Computed values

formula, symmetry, measured, theory, enthalpy of formation [eV atom⁻¹]
LaZn3As3, C2/m, -, r2SCAN, -0.7
InPb2Te2Br, "P21/m, monoclinic", -, r²SCAN+rVV10, -0.6
HfMgN2, "I41/amd, tetragonal", -, HSE06, -1.5
Zr2RbN3, "I4/mmm, tetragonal", -, r2SCAN, -1.5
BiYAsCl3, "P-3, trigonal", -, r²SCAN+rVV10, -1.7
AlRu4Ge3, "Pmmm, orthorhombic", -, r2SCAN, -0.4
ZrSi2N4, "P-3m1, trigonal", -, r2SCAN, -1.2
vanadium monosulfide (VS), "C2/m, monoclinic", VS (phase not stated): formation enthalpy = -45 kcal/mol (298 K), r²SCAN+rVV10, -1.2
copper vanadium telluride (Cu3VTe4), "P3m1, trigonal", -, r²SCAN+rVV10, -0.1
FeOCl-type TiOCl, Pmmn, formation enthalpy = -180 kcal/mol (298 K), HSE06, -2.6
Zr2N2Te, C2/c, -, r2SCAN, -1.6
CuY3SiSe7, "P63, hexagonal", -, HSE06, -1.5